DFT results

Calculations on (benzene)(1,3-cyclohexadiene)ruthenium adsorbed on amorphous WO3 surface bearing 4.1 OH groups per square nanometer, a model of the native oxide on W metal (cell footprint 1.46 nm²) with r2SCAN+rVV10 (remark: not checked against measurements; one patch of a glass that a learned potential made) yield a molecular adsorption energy (negative if bound) of -0.99 eV.
Calculations on Mo(CO)6 adsorbed on a full inhibitor layer of acetic acid (bound by AcOH + OH* → C2H3O2* + H2O; 5.4 per nm²), less one molecule per cell, on amorphous Al2O3 with 7.2 OH per nm² (1.11 nm² cell) with optB88-vdW//r2SCAN+rVV10 (remark: not checked against measurements; one patch of a glass that a learned potential made; the reference layer relaxed to a lower form; the slab has a lower form) yield a molecular adsorption energy (negative if bound) of -0.88 eV.
Calculations on dicarbonyl(cyclopentadienyl)cobalt adsorbed on a full inhibitor layer of bis(dimethylamino)dimethylsilane (bound by SiMe2(NMe2)2 → SiC6H17N2* + ½ H2; 1.9 per nm²) on pristine Ru(0001) (cell footprint 1.57 nm²) with r2SCAN+rVV10 (remark: not checked against measurements; it binds more strongly between the inhibitors) yield a molecular adsorption energy (negative if bound) of -0.53 eV.
Calculations on aniline adsorbed on amorphous Si3N4 surface with 4.3 NH2 nm⁻² and 4.3 NH nm⁻² (cell footprint 1.16 nm²) with optB88-vdW//r2SCAN+rVV10 (remark: not checked against measurements; one patch of a glass that a learned potential made; the reference surface relaxed to a lower form; the slab has a lower form) yield a molecular adsorption energy (negative if bound) of -0.97 eV.
Calculations on tris(tert-butoxy)(hydroxy)silane adsorbed on a-SiO2 with an OH site density of 4.1 sites/nm² (cell footprint 1.45 nm²) with r2SCAN+rVV10 (remark: not checked against measurements; one patch of a glass that a learned potential made; the slab has a lower form) yield a molecular adsorption energy (negative if bound) of -1.54 eV.
Calculations on tetrakis(dimethylamido)zirconium adsorbed on a full inhibitor layer of acetylacetone (enol) (bound by Hacac → C5H7O2* + ½ H2; 2.7 per nm²), less one molecule per cell, on pristine W(110) (cell footprint 1.48 nm²) with optB88-vdW//r2SCAN+rVV10 (remark: not checked against measurements) yield a molecular adsorption energy (negative if bound) of -0.82 eV.
Calculations on (cyclopentadienyl)tris(dimethylamido)hafnium adsorbed on a full inhibitor layer of aniline (bound by aniline + OH* → C6H6N* + H2O; 4.2 per nm²) on amorphous HfO2 with 6.7 OH per nm² (1.19 nm² cell) with ωB97M-V//r2SCAN+rVV10 (remark: not checked against measurements; one patch of a glass that a learned potential made) yield a molecular adsorption energy (negative if bound) of -0.85 eV.
Calculations on H2O adsorbed on a full inhibitor layer of aniline (bound by aniline → C6H6N* + ½ H2; 2.6 per nm²) on bare Mo(110) (1.54 nm² cell) with optB88-vdW//r2SCAN+rVV10 (remark: r2SCAN+rVV10 missed its lab check on layers' densities and losses) yield a molecular adsorption energy (negative if bound) of -0.29 eV.
Calculations on HfCl4 adsorbed on AlN(0001) with every outermost Al atom capped, 75% by NH2 and 25% by NH3 (cell footprint 1.00 nm²) with rev-vdW-DF2//r2SCAN+rVV10 (remark: not checked against measurements; the polar slab has an unscreened field) yield a molecular adsorption energy (negative if bound) of -1.34 eV.
With optB88-vdW//r2SCAN+rVV10, we obtain for tetrakis(dimethylamido)hafnium adsorbed on a full inhibitor layer of (dimethylamino)trimethylsilane (bound by SiMe3(NMe2) → SiC3H9* + C2H6N*; 1.3 per nm²) on bare C54-TiSi2(001) slab (cell footprint 1.57 nm²) (remark: not checked against measurements; the slab has a lower form) a molecular adsorption energy (negative if bound) of -0.91 eV.
With rev-vdW-DF2//r2SCAN+rVV10, we obtain for GeCl4 adsorbed on 2×1-reconstructed Si(100) with both atoms of each dimer terminated by one H apiece (cell footprint 1.18 nm²) (remark: not checked against measurements) a molecular adsorption energy (negative if bound) of -0.32 eV.
Calculations on tricarbonyl(trimethylenemethane)ruthenium adsorbed on a full inhibitor layer of 1-hexyne (bound by BuCCH → C6H9* + ½ H2; 6.1 per nm²), less one molecule per cell, on pristine Cu(111) (cell footprint 1.48 nm²) with rev-vdW-DF2//r2SCAN+rVV10 (remark: not checked against measurements) yield a molecular adsorption energy (negative if bound) of -0.41 eV.
Calculations on MoO2Cl2 adsorbed on a full inhibitor layer of ethanol (bound by EtOH + OH* → C2H5O* + H2O; 4.1 per nm²), less one molecule per cell, on a-TiO2 with an OH site density of 4.1 sites/nm² (cell footprint 1.46 nm²) with r2SCAN+rVV10 (remark: not checked against measurements; one patch of a glass that a learned potential made) yield a molecular adsorption energy (negative if bound) of -1.50 eV.
Calculations on MoO2Cl2 adsorbed on bare CoSi2(111), ending in a Si-Co-Si trilayer (1.10 nm² cell) with RPBE//r2SCAN+rVV10 (remark: not checked against measurements; the adsorbed molecule has a nearly broken bond) yield a molecular adsorption energy (negative if bound) of -1.15 eV.
Calculations on tetrakis(dimethylamido)hafnium adsorbed on a full inhibitor layer of 3-hexyne (bound by hexyne + H* → C6H11*; 2.8 per nm²), less one molecule per cell, on native copper oxide modeled as Cu2O(100) with 5.6 bridging OH nm⁻² (cell footprint 1.43 nm²) with HSE06-D3(BJ)//r2SCAN+rVV10 (remark: not checked against measurements) yield a molecular adsorption energy (negative if bound) of -0.89 eV.
With r2SCAN+rVV10, we obtain for tetrakis(dimethylamido)molybdenum adsorbed on a full inhibitor layer of butanethiol (bound by BuSH → C4H9S* + ½ H2; 5.6 per nm²) on clean (100) surface of TiN (cell footprint 1.78 nm²) (remark: not checked against measurements; the reference layer relaxed to a lower form) a molecular adsorption energy (negative if bound) of -0.59 eV.
With HSE06-D3(BJ)//r2SCAN+rVV10, we obtain for MoO2Cl2 adsorbed on a full inhibitor layer of butylphosphonic acid (bound by BuPO3H2 + OH* → PC4H10O3* + H2O; 4.7 per nm²) on amorphous Ta2O5 with 4.7 OH per nm² (1.27 nm² cell) (remark: not checked against measurements; one patch of a glass that a learned potential made; the slab has a lower form) a molecular adsorption energy (negative if bound) of -0.58 eV.
Calculations on Mo(CO)6 adsorbed on bare cubic TaN(100), distorted (cell footprint 1.54 nm²) with r2SCAN+rVV10 (remark: not checked against measurements; a structure isn't fully relaxed; the ideal slab's distortion is peculiar to this cell) yield a molecular adsorption energy (negative if bound) of -3.62 eV.